| Compound | System | Method | Remark | Result |
|---|---|---|---|---|
| bare Cu(111) | reaction Co(CO)3(NO) → Co(CO)2(NO)* + CO* at a full inhibitor layer of butanethiol (bound by BuSH → C4H9S* + ½ H2; 6.1 per nm²), 1.48 nm² cell | optB88-vdW//r2SCAN+rVV10 | not checked against measurements; from a constrained structure, not a true saddle; the inhibitors move aside, over an unknown barrier | apparent activation energy relative to the separated reactants 3.53 eV; activation energy from the adsorbed state 3.97 eV; inhibitor-induced shift in transition-state energy (inhibited minus uninhibited surface, each at its best site) 3.96 eV |
| bare C54-phase TiSi2(001) | reaction Ru(EtCp)(dmpd) → Ru(EtCp)* + dmpd* (Ru(EtCp)(dmpd) = (2,4-dimethylpentadienyl)(ethylcyclopentadienyl)ruthenium), 1.57 nm² surface unit cell | RPBE//r2SCAN+rVV10 | r2SCAN+rVV10 missed its lab check on barriers; a higher saddle may lie on the way; the adsorbed molecule has a nearly broken bond; the saddle may be that of another motion; the slab has a lower form | activation energy from the adsorbed state 0.38 eV |
| TiN (100), bare | reaction Mo(CO)6 → Mo(CO)5* + CO* at a full inhibitor layer of iodoethane (bound by EtI → C2H5* + I*; 1.7 per nm²), less one molecule per cell,, 10 Pa gas pressure, 1.78 nm² cell | transition-state theory on rev-vdW-DF2//r2SCAN+rVV10 | not checked against measurements; from a constrained structure, not a true saddle; its electronic state is in doubt; with estimated vibrations | k_B T² d ln k/dT for the reaction from the adsorbed state at 250 °C 0.56 eV; log10(k/s⁻¹) from the adsorbed state at 250 °C 7.7; log10 of the backward rate constant (s⁻¹) at 250 °C 10.7; log10(r_fwd / s⁻¹) per site at 250 °C, reverse reaction neglected 2.3 |
| a-HfO2 (6.7 OH/nm²) | reaction Hf(NMe2)4 → HfC8H24N4(H)* (in which the surface's O-H bond parts, with what it took from the surface in brackets; Hf(NMe2)4 = tetrakis(dimethylamido)hafnium) at a full inhibitor layer of p-toluidine (bound by toluidine + OH* → C7H8N* + H2O; 4.2 per nm²), 10 Pa gas pressure, 1.19 nm² cell | transition-state theory on ωB97M-V//r2SCAN+rVV10 | not checked against measurements; a higher saddle may lie on the way; one patch of a glass that a learned potential made; with estimated vibrations | k_B T² d ln k/dT for the reaction from the adsorbed state at 250 °C 3.21 eV; log10(k/s⁻¹) from the adsorbed state at 250 °C -21.1; log10(r_fwd / s⁻¹) per site at 250 °C, reverse reaction neglected -29.7 |
| non-crystalline Si3N4 with areal densities of 4.3 F and 4.3 NH per square nanometre | reaction N-H* + Hf(NEtMe)4 → N-Hf(NEtMe)3* + HNEtMe (Hf(NEtMe)4 = tetrakis(ethylmethylamido)hafnium), 1.16 nm² surface unit cell | r2SCAN+rVV10 | not checked against measurements; its edge-sharing tetrahedra may be unusually reactive; one patch of a glass that a learned potential made; the slab has a lower form | reaction energy before product desorption, relative to the separated reactants -1.59 eV; reaction energy including product desorption, relative to the separated reactants -1.00 eV; gaseous product desorption energy 0.59 eV |
| H-passivated Si(110) with a single H bonded to every outermost Si atom | reaction Si3H8 → SiH(SiH3)2* + H* (opening one of the surface's Si-Si bonds), 10 Pa gas pressure, 1.25 nm² cell | transition-state theory on optB88-vdW//r2SCAN+rVV10 | r2SCAN+rVV10 missed its lab check on sticking probabilities; with estimated vibrations | log10(k/s⁻¹) from the adsorbed state at 250 °C -11.9 |
| bare Ru(0001) | reaction [C6H12BO2]* + Ru(tmm)(CO)3 → [C6H12BO2]Ru(tmm)(CO)2* + CO (Ru(tmm)(CO)3 = tricarbonyl(trimethylenemethane)ruthenium) at a full inhibitor layer of pinacolborane (bound by HBpin → BC6H12O2* + ½ H2; 2.5 per nm²), 1.57 nm² cell, gas at 10 Pa | transition-state theory on r2SCAN+rVV10 | not checked against measurements; a structure isn't fully relaxed; from a constrained structure, not a true saddle; with estimated vibrations | log10(A / s⁻¹) for the reaction from the adsorbed state at 250 °C 12.5; log10(k/s⁻¹) from the adsorbed state at 250 °C -18.4 |
| W (110), bare | H2O adsorbed on a full inhibitor layer of (diethylamino)trimethylsilane (bound by SiMe3(NEt2) → SiC7H18N* + ½ H2; 2.0 per nm²), 1.48 nm² surface unit cell | transition-state theory on r2SCAN+rVV10 | this method missed its lab check on layers' densities and losses | log10 k_des (k_des in s⁻¹) for desorption of the intact molecule at 150 °C 12.9 |
| Mo (110), bare | MoO2Cl2 adsorbed on a full inhibitor layer of benzoic acid (bound by PhCOOH → C7H5O2* + ½ H2; 2.0 per nm²), 1.54 nm² surface unit cell | r2SCAN+rVV10 | - | minimum O(molecule)–Mo(surface) distance 2.02 Å; shortest Mo(molecule)–Mo(surface) distance 2.59 Å; height of the precursor's Mo relative to the undisturbed layer's topmost non-H atom -0.2 Å; Bader net charge of the adsorbate -2.00 e |
| amorphous WO3 with 4.1 OH per nm² (a model of tungsten's native oxide) | reaction Mo(PhEt)2 → Mo(PhEt)* + PhEt (Mo(PhEt)2 = bis(ethylbenzene)molybdenum), 1.46 nm² cell | r2SCAN+rVV10 | this method missed its lab check on barriers; a lower path may exist; an electron probably moves on adsorption; from a constrained structure, not a true saddle; its electronic state is in doubt; one patch of a glass that a learned potential made; the adsorbed molecule is an ion | activation energy from the adsorbed state 1.07 eV |
| a-Al2O3 (7.2 OH/nm²) | reaction Mo(CO)6 → Mo(CO)5* + CO at a full inhibitor layer of octylphosphonic acid (bound by OctPO3H2 → OctPO3H2*; 4.5 per nm²), less one molecule per cell,, 1.11 nm² surface unit cell | HSE06-D3(BJ)//r2SCAN+rVV10 | not checked against measurements; a higher saddle may lie on the way; an unconfirmed saddle; one patch of a glass that a learned potential made; the reference layer relaxed to a lower form; the slab has a lower form | apparent activation energy relative to the separated reactants 1.97 eV; activation energy from the adsorbed state 2.59 eV |
| a-SiO2 (4.1 OH/nm²) | reaction C4H11O2Si* + H2O → C4H12O3Si + H* at a full inhibitor layer of butyltrihydroxysilane (bound by Si(nBu)(OH)3 + H* → SiC4H11O2* + H2O; 2.8 per nm²), 1.45 nm² surface unit cell | r2SCAN+rVV10 | one patch of a glass that a learned potential made; the slab has a lower form | net Bader charge of the reacting Si atom at the TS 3.20 e; net Bader charge of the reacting H atom at the TS 0.65 e |